Calculated properties

MoMnAl2 (P4mm) | r2SCAN | Mo 4d partial density of states at the Fermi level per eV per Mo atom 0.48 | Mn 3d partial density of states at the Fermi level per eV per Mn atom 0.51 | Al 3p partial density of states at the Fermi level per eV per Al atom 0.068
BaIr2Si9 (C2/c) | r2SCAN | first-order pressure coefficient of the electronic gap 0.3 meV/GPa | calculated band-gap deformation potential dE_g/d ln V -0.04 eV | calculated dE_g^dir/d ln V 0.07 eV | bulk modulus B 131 GPa
monoclinic MgPtZn11 (C2/m) | r2SCAN | Pt 5d partial density of states at the Fermi level per eV per Pt atom 0.17 | Zn 3d partial density of states at the Fermi level per eV per Zn atom 0.008
LaCo3Zn2 (P6/mmm) | r2SCAN | electronic density of states at the Fermi level N(EF) 0.41 per eV per atom